First-principles data

formula  system  functional  remark  C_Q(¹¹⁵In) [MHz]  ηQ
amorphous InGaZnO4 (a-InGaZnO4)  In atom (with a share of the trapped electrons; neighbours O at 2.14, 2.18 and 2.24 Å; nearest metal Zn at 2.94 Å; 2.59 Å from the defect) at interstitial H (charge -1; as a hydroxyl; nearest metals Zn at 2.4 Å, In at 2.6 Å, In at 2.6 Å, Zn at 2.8 Å and In at 3.2 Å)  HSE06 on r2SCAN geometries  such values missed their lab check, which had only other elements; a learned potential made the glass; it may ionize in a larger cell; metals trap two of the electrons, and in HSE06 such forms are almost never as stable as charge +1; includes a lasting rearrangement of the glass  201  0.66